First-principles data

MgIrPd₂B in P4/mmm was studied in DFT-r2SCAN, where its DOS at the Fermi level (SOC included) equals 0.10 per eV per atom.
Within DFT-r2SCAN, Hf₃MnCo₈ in R3m is found to have a DOS at the Fermi level (SOC included) of 0.87 per eV per atom and a SOC-corrected cohesive energy of 5.13 eV atom⁻¹.